DFT results

Ga4Co(310) slab in Im-3m, cubic, outermost layer a half layer of CoGa2, subsurface 2 Ga; DFT-r2SCAN; work function 4.18 eV
In3MgSr(001) slab in I-4m2, tetragonal, outermost layer In, subsurface MgIn; DFT-r2SCAN; work function 4.23 eV